Calculated properties

crystal  space group  system  method  result
Y3CuGeS7  P63  holes in the valence band  r2SCAN + spin-orbit coupling  Seebeck coefficient at 600 K (doping 1e+18 per cm³) 661 μV/K; Seebeck coefficient at 600 K (doping 1e+19 per cm³) 463 μV/K; Seebeck coefficient at 600 K (doping 1e+20 per cm³) 268 μV/K; Seebeck coefficient at 600 K (doping 1e+21 per cm³) 90 μV/K
ErZnGa  P63mc  -  r²SCAN  volume 19.3 Å³/atom